Task: estimate the r2SCAN+rVV10 result for cubic Cs3Sb.
Answer: average volume per atom 46.8 Å3/atom